First-principles data

thermal ALD of Ir on Ir(111) from IrH(PF3)4, then CH3CH(CH3)OH (doses: 10 Pa for 2 s then 100 Pa for 10 s, with 5 s purges) was studied in a mean-field microkinetic model on optB88-vdW//rev-vdW-DF2 (worse than guessing on published processes) (remark: this model missed its lab check; no growth of Ir, with solid C favoured; that may be false, as this functional puts deposition too far uphill; not yet steady), where its net Ir gain per ALD cycle at a substrate temperature of 200 °C equals 0.11 atoms/nm² and its net Ir gain per ALD cycle at a substrate temperature of 300 °C equals 0.0083 atoms/nm².